DFT results

[r²SCAN] Na5VO4F2 [Amm2, No. 38]: E_hull = 25 meV atom⁻¹, E_coh per atom = 4.45 eV/atom, mass density = 2.73 g/cc
[r²SCAN] CaScAu2Si2 [P-6m2, No. 187]: bulk modulus = 89 GPa
[r2SCAN+rVV10] Ca3NBr3 [P21/m, No. 11]: enthalpy of formation = -1.93 eV/atom
[r2SCAN+U] KNpF6 [P-31c, No. 163]: average volume per atom = 20.1 Å3/atom